At the RPBE//r2SCAN+rVV10 level, the ligand transfer F* + HI → I* + HF, which hands I to a top Si atom (originally bonded to 3 O and 1 F) on am-SiO$_{2}$ with 4.1 F per nm² of surface (in-plane supercell area: 1.45 nm2) (remark: not checked against measurements; one patch of a glass that a learned potential made; the surface is metastable, as it has a lower form) shows an adsorption energy before reaction (negative if bound) of 0.42 eV, a reaction energy (from the separated reactants to the separated products) of 0.73 eV, a reaction energy (from the separated reactants to the adsorbed products, before desorption) of 0.75 eV and a desorption energy of the gaseous product of -0.02 eV.